Calculations on ordered Sn0.5Ge0.5O2 (space group #47) with mTASK yield a computed smallest direct gap of 2.575 eV. Calculations on Sc substituting for Al (ScAl) (6-fold site) in Pt2Al3 (space group #164) (1/18 substitution) with r2SCAN+SOC yield a density of states within about 0.4 eV of the Fermi level of 0.202 states/eV per atom. With HISS, we obtain for a sheet of V2CdCl6 (space group C2/m) (1 layer) (remark: not the ground state) a computed band gap of 4.7 eV. Calculations on a barite-type BaCrO4(100) slab (film 13.5 angstroms in thickness) with DFT (r2SCAN) yield an electron affinity of 2.9 eV. With r2SCAN+D3(BJ), we obtain for a neutral Te-on-S antisite (next to 3 Hf) in HfSnS2Te2 (space group P3m1) (24-atom cell) a density of states within about 0.4 eV of the Fermi level of 0.194 states/eV per atom. Calculations on Ca2CdCuO4 (space group #65) with DFT (PBEsol) yield an energy of mixing from CaCuO2 and CaCdO2 in the P4/mmm structure of -9.805 meV/atom. With hybrid DFT (HSE06), we obtain for Cs substituting for Rb (CsRb) in Rb2CoS2 (space group #72) (1/12 substitution) (remark: not the ground state) a computed widest gap near the Fermi level of 2.841 eV, a computed gap between filled and empty levels of 2.841 eV, a net spin moment of the cell of 18 μB and a largest spin moment on one atom of 2.599 μB. With DFT (r2SCAN), we obtain for N substituting for Se (N_Se) (next to 1 Sn and 2 V) in VSnS2Se2 (space group #8) (1/12 substitution) a density of states within about 0.4 eV of the Fermi level of 0.361 states/eV per atom, a spin polarisation near the Fermi level of 58.49 %, a net spin moment of the cell of 5.019 μB and a largest spin moment on one atom of 1.353 μB. With HSEsol, we obtain for a Ca3MgIn4(110) slab (space group #123) (film 5.3 angstroms in thickness) (remark: doubtful: it includes the strain energy of another functional's geometry) a surface energy of 0.6 J/m². Calculations on Ni substituting for Al (NiAl) in Pt3Al (space group #140) (doped with 25% nickel) with DFT (PBEsol) yield a density of states within about 0.4 eV of the Fermi level of 0.919 states/eV per atom, a spin polarisation near the Fermi level of -12.63 %, a net spin moment of the cell of 1.104 μB and a largest spin moment on one atom of 0.636 μB. Calculations on a neutral Co monovacancy (VCo) (6-fold site) in Co5NiS8 (space group #119) (relative to the pure elements, supercell of 28 atoms) with DFT (LDA) (remark: doubtful: it includes the strain energy of another functional's geometry) yield a formation energy of 2.7 eV. With DFT (r2SCAN), we obtain for Si substituting for Sb (SiSb) in Ba2MgSbO6 (space group #225) (1/4 substitution) a lattice constant a of 8.134 Å, a mean distance from the doped site to its 6 nearest neighbours of 1.787 Å and a change in volume per atom of -2.196 %.